Calculated properties

r²SCAN+rVV10 predicts that tetragonal Ca2Bi4Sb [No. 139] has a mean Bader charge (Ca) of 1.38 e, a mean Bader charge (Bi) of -0.54 e and a mean Bader charge (Sb) of -0.60 e. DFT (r2SCAN) predicts that tetragonal Zr5Fe4Zn [No. 123] has a mean Bader charge (Zr) of 1.22 e, a mean Bader charge (Fe) of -1.26 e and a mean Bader charge (Zn) of -1.07 e. r²SCAN+rVV10 gives monoclinic CsRbK2I4 [No. 10] a mean Bader charge (Cs) of 0.80 e, a mean Bader charge (Rb) of 0.83 e, a mean Bader charge (K) of 0.83 e and a mean Bader charge (I) of -0.82 e. DFT (r2SCAN) gives cubic AgZn7 [No. 225] a mean Bader charge (Ag) of -0.34 e and a mean Bader charge (Zn) of 0.05 e. DFT (r2SCAN) predicts that tetragonal TiV4Mn5 [No. 123] has a mean Bader charge (Ti) of 1.11 e, a mean Bader charge (V) of 0.61 e and a mean Bader charge (Mn) of -0.71 e. DFT (r2SCAN) predicts that tetragonal Ca2Pd4Ga3Al [No. 115] has a mean Bader charge (Ca) of 1.43 e, a mean Bader charge (Pd) of -1.20 e, a mean Bader charge (Ga) of 0.14 e and a mean Bader charge (Al) of 1.53 e. DFT (r2SCAN) gives AgMgVO4 [I-4] a mean Bader charge (Ag) of 0.70 e, a mean Bader charge (Mg) of 1.76 e, a mean Bader charge (V) of 2.25 e and a mean Bader charge (O) of -1.18 e. DFT (r2SCAN) predicts that CaCu2GeSe4 [I-42m] has a mean Bader charge (Ca) of 1.52 e, a mean Bader charge (Cu) of 0.41 e, a mean Bader charge (Ge) of 1.00 e and a mean Bader charge (Se) of -0.84 e. DFT (r2SCAN) gives orthorhombic MgRhZn [No. 74] a mean Bader charge (Mg) of 1.57 e, a mean Bader charge (Rh) of -1.49 e and a mean Bader charge (Zn) of -0.08 e. DFT (r2SCAN) gives cubic MnPd6Cu [No. 225] a mean Bader charge (Mn) of 0.99 e, a mean Bader charge (Pd) of -0.22 e and a mean Bader charge (Cu) of 0.32 e. DFT (r2SCAN) predicts that monoclinic CrPd4Au [No. 12] has a mean Bader charge (Cr) of 1.03 e, a mean Bader charge (Pd) of -0.18 e and a mean Bader charge (Au) of -0.31 e. DFT (r2SCAN) predicts that monoclinic NaAgAs2O6 [No. 15] has a mean Bader charge (Na) of 0.90 e, a mean Bader charge (Ag) of 0.73 e, a mean Bader charge (As) of 2.79 e and a mean Bader charge (O) of -1.20 e. DFT (r2SCAN) predicts that tetragonal MgNi5Al4 [No. 123] has a mean Bader charge (Mg) of 1.56 e, a mean Bader charge (Ni) of -1.82 e and a mean Bader charge (Al) of 1.88 e. r²SCAN+rVV10 predicts that monoclinic Y4Sb2AsSe [No. 10] has a mean Bader charge (Y) of 1.75 e, a mean Bader charge (Sb) of -1.78 e, a mean Bader charge (As) of -1.92 e and a mean Bader charge (Se) of -1.54 e. DFT (r2SCAN) predicts that SrCa3N2I2 [P3m1] has a mean Bader charge (Sr) of 1.40 e, a mean Bader charge (Ca) of 1.45 e, a mean Bader charge (N) of -2.04 e and a mean Bader charge (I) of -0.83 e. DFT (r2SCAN) predicts that hexagonal Ti4GeC2Sb [No. 187] has a mean Bader charge (Ti) of 1.52 e, a mean Bader charge (Ge) of -1.04 e, a mean Bader charge (C) of -2.07 e and a mean Bader charge (Sb) of -0.90 e.